Q: What does r²SCAN+rVV10 give for TiH2Te2 [C2/m]?
A: The reflectance trough wavelength is 630 nm and the reflectivity at the dip is 20 %.

Task: estimate the r2SCAN meta-GGA result for Zr4CuInC2 [P-6m2].
Answer: reflectance trough wavelength 570 nm and reflectivity at the dip 38 %

Q: What does r2SCAN meta-GGA give for AcCuO3 [Pm-3m]?
A: The reflectance trough wavelength is 420 nm and the reflectivity at the dip is 27 %.

Task: estimate the r2SCAN meta-GGA result for AuZn2 [Cmcm].
Answer: reflectance trough wavelength 550 nm and reflectivity at the dip 60 %

Task: estimate the r2SCAN meta-GGA result for Sr2Ru2BP2 [C2/m].
Answer: reflectance trough wavelength 670 nm and reflectivity at the dip 34 %

Task: estimate the r2SCAN meta-GGA result for BaIr2AsP [I4mm].
Answer: reflectance trough wavelength 480 nm and reflectivity at the dip 34 %

Task: estimate the r2SCAN meta-GGA result for V3Rh [Cmcm].
Answer: reflectance trough wavelength 420 nm and reflectivity at the dip 58 %

Task: estimate the r2SCAN meta-GGA result for La2Ni4InP3 [P-4m2].
Answer: reflectance trough wavelength 670 nm and reflectivity at the dip 42 %

Task: estimate the r²SCAN+rVV10 result for KYbSe2 [R-3m].
Answer: reflectance trough wavelength 700 nm and reflectivity at the dip 8 %

Task: estimate the r2SCAN meta-GGA result for LaBi2F11 [Ibam].
Answer: reflectance trough wavelength 630 nm and reflectivity at the dip 2 %

Task: estimate the r2SCAN meta-GGA result for Sc5Ru6Sb [Immm].
Answer: reflectance trough wavelength 720 nm and reflectivity at the dip 36 %

Q: What does r2SCAN meta-GGA give for Y3AgCd3Ga2 [P-62m]?
A: The reflectance trough wavelength is 740 nm and the reflectivity at the dip is 49 %.

Task: estimate the r²SCAN+rVV10 result for AgSn2Bi [R-3m].
Answer: reflectance trough wavelength 480 nm and reflectivity at the dip 75 %

Task: estimate the r2SCAN meta-GGA result for YMgPt2Al2 [P-3m1].
Answer: reflectance trough wavelength 480 nm and reflectivity at the dip 36 %

Q: What does r2SCAN meta-GGA give for Zr2Rh5As [Pbam]?
A: The reflectance trough wavelength is 420 nm and the reflectivity at the dip is 52 %.

Q: What does r2SCAN meta-GGA give for EuGdH4 [P4/mmm]?
A: The reflectance trough wavelength is 430 nm and the reflectivity at the dip is 13 %.